First-principles data

Formula & Symmetry & Method & Mean atomic volume [Å³ per atom] \\
\hline
ordered W₀.₈₇₅Mo₀.₁₂₅ & C2/m, no. 12 & GFN1-xTB (tight binding) & 17 \\